DFT results

1. F on O's site in amorphous InGaZnO4 (cooled at 3 K/ps), at an O site originally bonded to In at 2.06 Å, In at 2.09 Å, In at 2.10 Å: HISS (remark: a learned potential made the glass; not checked against measurements; one site in one model) reaction energy ΔE for V_O (charge 0) + ½F2 → filled site (charge +1) with E_F at the conduction band minimum (negative if favourable) -4.39 eV, reaction energy ΔE for V_O (charge +2) + ½F2 → filled site (charge +1) with E_F at the conduction band minimum (negative if favourable) -5.91 eV